TlSmGeBr6 (P312) by r²SCAN+rVV10 → Ge–Br nearest-neighbor distance 2.80 Å, Sm–Br nearest-neighbor distance 2.85 Å, Tl–Br nearest-neighbor distance 3.26 Å
Sc$_{6}$Mo$_{7}$ (R-3m, rhombohedral) by r²SCAN → Mo–Mo nearest-neighbor distance 2.65 Å, Sc–Sc nearest-neighbor distance 2.88 Å, Sc–Mo nearest-neighbor distance 2.98 Å
NaLiNpO$_{4}$ (Imma, orthorhombic) by r²SCAN → Np–O nearest-neighbor distance 1.88 Å, Li–O nearest-neighbor distance 2.04 Å, Na–O nearest-neighbor distance 2.24 Å
ZrTa$_{2}$ (Fd-3m, cubic) by r²SCAN → Ta–Ta nearest-neighbor distance 2.78 Å, Zr–Ta nearest-neighbor distance 3.26 Å
MgNi$_{6}$Ga$_{5}$ (Cmmm, orthorhombic) by r²SCAN → Ni–Ga nearest-neighbor distance 2.44 Å, Mg–Ni nearest-neighbor distance 2.56 Å
Li$_{3}$MoCl$_{6}$ (P-31c, trigonal) by r²SCAN+U → Li–Cl nearest-neighbor distance 2.47 Å, Mo–Cl nearest-neighbor distance 2.47 Å
MgScInI6 (P312) by r²SCAN+rVV10 → Sc–I nearest-neighbor distance 2.89 Å, Mg–I nearest-neighbor distance 2.91 Å, In–I nearest-neighbor distance 3.38 Å
Sr2Au4Ga3Ge (P-4m2) by r²SCAN → Au–Ga nearest-neighbor distance 2.57 Å, Au–Ge nearest-neighbor distance 2.64 Å, Sr–Au nearest-neighbor distance 3.43 Å